First-principles data

La-In compound LaIn3 (Pm-3m, no. 221) by PBE => density of states within about 0.4 eV of the Fermi level 0.509 states/eV per atom
(11-20)-oriented ordered Ga0.8Al0.2P surface (R3m, no. 160), film 5.8 angstroms in thickness by HSE03 => electron affinity 4.97 eV